crystal, space group, system, theory, remark, dissolution energy at saturation [eV], solute-induced volume change [Å³ per solute atom]
orthorhombic Sr-Rh-Ga compound SrRh2Ga2, Fddd, dilute As solute, r2SCAN, it replaces Ga, 0.49, 0.2